DFT results

With GGA-PBEsol, we obtain for cubic silver tetracyanoborate (AgBC4N4) (P-43m, #215) (remark: doubtful) a hole eff. mass (directional harmonic avg.) of 3.954 mₑ, an aggregate shear-wave velocity VS of 1.462 km s⁻¹ and a θD^el of 188.0 K.

With GGA-PBEsol, we obtain for monoclinic Cd8SeS3Te4 (C2, #5) (on the lattice of Hg8SeS3Te4) a hole eff. mass (directional harmonic avg.) of 0.168 mₑ.

With rSCAN, we obtain for triclinic cadmium pyroarsenate (Cd2As2O7) (P-1, #2) a hole eff. mass (directional harmonic avg.) of 1.701 mₑ and a median optical transition energy E_med of 9.681 eV.

Calculations on tetragonal BeGa2Te4 (I-4, #82) (+2% biaxial strain in the (001) plane) with GGA-PBEsol (remark: doubtful: the result may have an error that comes from the set-up or the analysis) yield a hole eff. mass (directional harmonic avg.) of 0.304 mₑ.

With LMBJ, we obtain for B8N2AsP3Sb2 (C2) (remark: doubtful) a hole eff. mass (directional harmonic avg.) of 0.504 mₑ.

With SCAN, we obtain for hexagonal Cs4K2SbP (P-6m2, #187) (+2% uniaxial strain along [0001]) (remark: doubtful) a hole eff. mass (directional harmonic avg.) of 1.591 mₑ.

Calculations on monoclinic RbInP (C2/m, #12) with GGA-PBEsol yield a hole eff. mass (directional harmonic avg.) of 0.487 mₑ, a VRH shear modulus G of 19.42 GPa, an E_Hill of 47.53 GPa, a VRH Poisson's ratio of 0.223 and a longitudinal sound velocity vl (polycrystalline) of 3.463 km s⁻¹.

Calculations on tetragonal Sr2Ca2Sb2Te (I4/mmm, #139) with r²SCAN+rVV10 yield a hole eff. mass (directional harmonic avg.) of 0.321 mₑ.

Calculations on orthorhombic SnZrO3 (Amm2, #38) (-0.5% biaxial strain in the (010) plane) with LMBJ yield a hole eff. mass (directional harmonic avg.) of 0.666 mₑ.

With r²SCAN, we obtain for rhombohedral CdCr2TiO6 (R3, #146) a hole eff. mass (directional harmonic avg.) of 2.454 mₑ, a VRH shear modulus G of 86.85 GPa, an E_Hill of 228.2 GPa, a c11 of 346.6 GPa, a c12 of 173.3 GPa and a c13 of 138.0 GPa.

With r²SCAN, we obtain for rhombohedral In6AlAs6P (R3m, #160) a hole eff. mass (directional harmonic avg.) of 0.085 mₑ.

With r²SCAN, we obtain for tetragonal Be2Cd3SSe4 (I-4m2, #119) (+1.5% biaxial strain in the (001) plane) a hole eff. mass (directional harmonic avg.) of 0.361 mₑ, an energy difference ΔE with respect to the unstrained lattice of 2.127 meV per atom and an average in-plane stress (tensile positive) of 1.046 GPa.